Computed values

Y3Rh2In (P4/mmm)
functional: DFT (PBEsol)
lowest zone-center optical phonon frequency (negative if imaginary): 61.32 1/cm
phonon-limited basal-plane resistivity at 300 K: 17.56 μΩ cm
phonon-induced electrical resistivity in the c direction at 300 K: 34.85 μΩ cm
electron-phonon interaction constant lambda: 0.253
electron mean free path at 300 K: 9.195 nm

Ag2Hf2ScY (P-1)
functional: r²SCAN+SOC
remark: doubtful: it includes the strain energy of another functional's geometry
E_mix (ref. ScHfAg and YHfAg, both Cmcm): 11.03 meV per atom

Al5InAsSb5 (P3m1)
functional: PET-OMat-S+D3(BJ) (machine-learned potential)
remark: without LO-TO splitting
ω_max(Γ): 360 1/cm

AsSeCl (C2/m)
functional: DD-PBE0
computed VBM–CBM gap: 1.5 eV

Al4N3P (Pm), -1.5% (001) biaxial strain
functional: DFT (PBEsol)
strain energy: 5.079 meV per atom
average in-plane stress (tensile positive): -4.396 GPa

MgLi2BrCl3 (Amm2)
functional: PET-OMat-S (machine-learned potential)
E_f: -1.9 eV/atom

CoPdZn2N (P4/mmm)
functional: MACE-MPA-0 (machine-learned potential)
remark: without LO-TO splitting
ω_max(Γ): 755 1/cm

TaB2F8 (C2/m)
functional: HSE06+D3(BJ)
remark: without LO-TO splitting
ω_max(Γ): 1292 1/cm

NiAg2Sn2 (P-6m2)
functional: HSE12
remark: without LO-TO splitting
ω_max(Γ): 206 1/cm

SnGe4C (I-4m2), -0.75% (001) biaxial strain
functional: v2-sregTM
remark: doubtful: the average over energy may be far from the value at the Fermi level itself, and can even change the other way
density of states within about 0.2 eV of the Fermi energy: 0.192 states/eV per atom

CaAu2AgZn2 (P-3m1), -3% biaxial strain in the (0001) plane, other dimensions held
functional: HSE06 hybrid DFT
density of states within about 0.2 eV of the Fermi energy: 0.313 states/eV per atom
strain energy: 25.18 meV per atom
average in-plane stress (tensile positive): -7.475 GPa

RbO (Cmce)
functional: DFT-LDA
mean electronic dielectric constant ε∞: 2.849
mean long-wavelength refractive index: 1.688

Ta2Sr2O7 (Cmcm), sheared by +3.38% between the [100] and [001] axes
functional: GW (G0W0 from PBEsol)
computed minimum vertical band gap: 4.634 eV
measured: unstrained Ta2Sr2O7 (Cmcm): band gap = 4.6 eV (powder)

PtTi2ScN (I4/mcm)
functional: SevenNet-0 (machine-learned potential)
C11: 254.7 GPa
C12: 141.9 GPa
C13: 112.6 GPa
C33: 225.8 GPa
C44: -19.55 GPa

Ga3InPSb2As (Pmm2), -3% axial strain in the [001] direction
functional: r2SCAN meta-GGA
remark: without LO-TO splitting
ω_max(Γ): 313 1/cm

Cd4SSe2Te (P2/m)
functional: DFT (PBEsol)
bulk modulus K: 69 GPa